First-principles data

pristine am-Al2O3 surface, N atom (bonded to H and 2 C, and to Al of the surface) of intact adsorbed HNMe2, surface coverage 0.90 nm⁻² by r²SCAN on r²SCAN+rVV10 geometries (remark: one small patch, and a learned potential made the glass) -> ground-state Bader charge of N -1.27 e, Bader charge on N in the core-hole state, including the charge of the hole -1.25 e, adsorbate's uptake of Bader electrons in response to core ionisation (overstates the charge transfer) 0.11
(101)-oriented α-cristobalite SiO2 with a single-silanol surface concentration of 4.9 × 10¹⁴ cm⁻², N atom (in C2H7Cl2HfN2; bonded to N, 2 C and Hf) of the adsorbed product of the step O-HfCl3* + Me2NNH2 → O-HfCl2(NHNMe2)* + HCl (earlier: HfCl4 binds at O-H and loses Cl as HCl), surface coverage 0.61 nm⁻² by r²SCAN on r²SCAN+rVV10 geometries (remark: the product may have lower forms) -> ground-state Bader charge of N -0.81 e, Bader charge on N in the core-hole state, including the charge of the hole -0.90 e, adsorbate's uptake of Bader electrons in response to core ionisation (overstates the charge transfer) 0.11
hydroxylated m-ZrO2(-111) slab with 4.5 bridge-bonded OH per nm² of surface, N atom (bonded to H and 2 C, and to Zr of the surface) of intact adsorbed HNMe2, surface coverage 0.75 nm⁻² by r²SCAN on r²SCAN+rVV10 geometries -> ground-state Bader charge of N -1.22 e, Bader charge on N in the core-hole state, including the charge of the hole -1.22 e, adsorbate's uptake of Bader electrons in response to core ionisation (overstates the charge transfer) 0.15
bare β-Si3N4(0001), surface N atom (bonded to 2 Si, and to C of the adsorbate; 0.2 Å below the adsorbate-free surface's top heavy atom) beside reacted octafluorocyclobutane (split into C4F5 (on N and Si) and 3 × F (on Si)), coverage 0.67 per nm² by r²SCAN on r²SCAN+rVV10 geometries (remark: the surface is metastable, as it has a lower form; other products may be lower) -> ground-state Bader charge of N -1.84 e, Bader charge on N in the core-hole state, including the charge of the hole -1.49 e